Calculations on Ba4In4AsP3 (Pm) with HSE06 hybrid DFT (remark: doubtful: it includes the strain energy of another functional's geometry) yield a mixing enthalpy with respect to Pnma BaInP and Pnma BaInAs of 1.414 meV atom⁻¹.